| Crystal | Symmetry | Theory | Result |
|---|---|---|---|
| half-Heusler NbRuSb | F-43m | DFT-r2SCAN | mean Bader basin volume (Nb) 15.4 Å³; mean Bader basin volume (Ru) 20.1 Å³; mean Bader basin volume (Sb) 23.0 Å³ |
| Ca₅TaN₅ | Pbcm | DFT-r2SCAN | distance to the next valence band 0.00 eV |
| LiAuGa₂Se₄ | I4̄ | DFT-r2SCAN | formation energy -0.72 eV per atom |
| Sr₂Pd₃AgSb₄ | P4̄m2 | DFT-r2SCAN | states at Fermi level with spin-orbit coupling 0.37 per eV per atom |